| formula | space group | case | functional | remark | result |
|---|---|---|---|---|---|
| InP | F-43m | Ga_In substitutional defect at a 30° Shockley partial with P core, Burgers vector 1/6⟨112⟩, line along ⟨110⟩, glide plane (111), core structure: glide set, with its core atoms paired along the line, one defect per 16.7 Å of line | DFT (r2SCAN) | this method missed its lab check in Si | binding energy to the dislocation (positive if they attract, Fermi level 0.49 eV above the valence band) 0.15 eV; binding energy to the dislocation (positive if they attract, Fermi level 0.99 eV above the valence band) 0.15 eV |
| Si | Fd-3m | interstitial Be at the perfect 60° dislocation, Burgers vector 1/2⟨110⟩, line along ⟨110⟩, glide plane (111), core structure: glide set, with a 5/7 ring and its core atoms paired along the line, one defect per 15.4 Å of line | DFT (r2SCAN) | this method missed its lab check | binding energy to the dislocation (positive if they attract, Fermi level 0.21 eV above the valence band) 1.17 eV; binding energy to the dislocation (positive if they attract, Fermi level 0.34 eV above the valence band) 1.30 eV |
| Ta | Im-3m | Sn on Ta's site at the 1/2⟨111⟩ 71° mixed dislocation, Burgers vector 1/2⟨111⟩, line along ⟨111⟩, glide plane (110), one defect per 8.5 Å of line | RPBE on PBEsol geometries | the same calculation in r2SCAN missed its lab check | binding energy to the dislocation (positive if they attract) 0.15 eV |
| Ge | Fd-3m | titanium replacing germanium at the Shockley partial of 30° character, Burgers vector 1/6⟨112⟩, line along ⟨110⟩, glide plane (111), core structure: glide set, with its core atoms paired along the line, one defect per 16.1 Å of line | dielectric-dependent r2SCAN hybrid on r2SCAN geometries | the same calculation in r2SCAN missed its lab check in Si; an electronic state is unsure | binding energy to the dislocation (positive if they attract, Fermi level at mid-gap, charge 0 at the core and -1 in the bulk) 0.93 eV |
| SiC | F-43m | Al_Si at the perfect screw dislocation, Burgers vector 1/2⟨110⟩, line along ⟨110⟩, core structure: glide set, reconstructed with a double period, one defect per 12.3 Å of line | HSE06 on r2SCAN geometries | the same calculation in r2SCAN missed its lab check in Si | binding energy to the dislocation (positive if they attract, Fermi level 0.49 eV above the valence band) 1.48 eV; binding energy to the dislocation (positive if they attract, Fermi level 2.23 eV above the valence band) 0.56 eV |
| GaAs | F-43m | Sb_As at the Ga core of the perfect 60° dislocation, Burgers vector 1/2⟨110⟩, line along ⟨110⟩, glide plane (111), core structure: glide set, with a 5/7 ring and a single period, one defect per 16.0 Å of line | HSE06 on r2SCAN geometries | the same calculation in r2SCAN missed its lab check in Si | binding energy to the dislocation (positive if they attract, charge 0) 0.55 eV |
| AlAs | F-43m | Mn_Al at the As core of the perfect 60° dislocation, Burgers vector 1/2⟨110⟩, line along ⟨110⟩, glide plane (111), core structure: glide set, with a 5/7 ring and a single period, one defect per 16.1 Å of line | DFT (r2SCAN) | this method missed its lab check in Si; includes the potential of a charged line, which depends on the cell | binding energy to the dislocation (positive if they attract, Fermi level 0.41 eV above the valence band) 1.46 eV; binding energy to the dislocation (positive if they attract, Fermi level 1.35 eV above the valence band) 0.42 eV |